{"compound": "intermetallic MgTiRh4Zn2", "space_group": "P4/mmm, No. 123", "method": "MGGAC", "density of states within about 0.2 eV of the Fermi level [states/eV per atom]": 0.350}